Simulation summary

According to r2SCAN, orthorhombic NbW₃Mo (Fmm2) has a cell volume per atom of 16.2 Å³ per atom. At the LC-ωPBE level, CO2 (P42/mnm) (at 3 GPa) shows a calculated band gap Eg of 14.29 eV. According to MACE-MPA-0 (machine-learned potential), Sc3ZrPt2 (P4/mmm) has a Voigt–Reuss–Hill shear modulus of 37.63 GPa, a Young's modulus (Voigt–Reuss–Hill average) of 100.1 GPa, an elastic constant C11 of 144.8 GPa, an elastic constant C12 of 76.22 GPa, an elastic constant C13 of 83.60 GPa and an elastic constant C33 of 112.3 GPa. According to LDA, tetragonal PtPd₂In (P4/mmm) has a density of electronic states g(E) within roughly 0.2 eV on either side of the Fermi level of 0.797 states/eV per atom and a Fermi velocity averaged over the Fermi surface of 3.702 10⁵ m/s.